r2SCAN-D4//ωB97X-D3(BJ) gives the gas-phase dissociative electron attachment e⁻ + tBuNHNH2 → (CH3)3CNNH2 + H⁻ (parent molecule: tert-butylhydrazine) (remark: not checked against measurements) a thermochemical threshold energy at 0 K of 2.46 eV.
r2SCAN+rVV10 predicts that polar orthorhombic (Pca21) Hf0.5Zr0.5O2 with Sc on 6.25% of the cation sites and compensating vacancies on 1.56% of the O sites (clamped to the polar phase's (001) plane at -1% biaxial strain, in its own lowest orientation, one quasi-random Hf15Zr15Sc2O63 cell) (remark: not checked against measurements) has a shortest edge of the pseudocubic cell of 4.990 Å, a middle edge of the pseudocubic cell of 5.107 Å and a longest edge of the pseudocubic cell of 5.189 Å.
HSE06 on r2SCAN geometries gives an O atom (bonded to 2 In and 1 Ga; 3.38 Å from the defect) at an O vacancy holding one H (charge -1; as H on metal; the missing O was bonded to 2 In and 1 Ga; nearest metals In at 1.8 Å, In at 2.1 Å, Ga at 2.1 Å, In at 3.7 Å and Ga at 3.7 Å) in amorphous In-Ga mixed oxide with a molar In-to-Ga ratio of 1:1 (remark: such values missed their lab check; a learned potential made the glass; metals trap two of the electrons, and in HSE06 such forms are almost never as stable as charge +1) a quadrupole coupling C_Q of ¹⁷O of 4.75 MHz.
DFT-r2SCAN predicts that the H–N complex (H_i–N_O) in disilicon dinitride oxide (Si2N2O) [No. 36] (charge 0) (remark: such values missed their lab check) has an initial-state N 1s binding-energy shift from the perfect crystal (one atom 0.5 Å from the defect's centre) of -0.10 eV, an initial-state N 1s binding-energy shift from the perfect crystal (mean over 2 atoms 2.6 Å from the defect's centre) of -0.04 eV, an initial-state N 1s binding-energy shift from the perfect crystal (mean over 2 atoms 3.1 Å from the defect's centre) of -0.02 eV, an initial-state N 1s binding-energy shift from the perfect crystal (mean over 2 atoms 3.2 Å from the defect's centre) of -0.07 eV, an initial-state O 1s binding-energy shift from the perfect crystal (one atom 3.3 Å from the defect's centre) of 0.12 eV and an initial-state N 1s binding-energy shift from the perfect crystal (mean over 2 atoms 3.6 Å from the defect's centre) of 0.04 eV.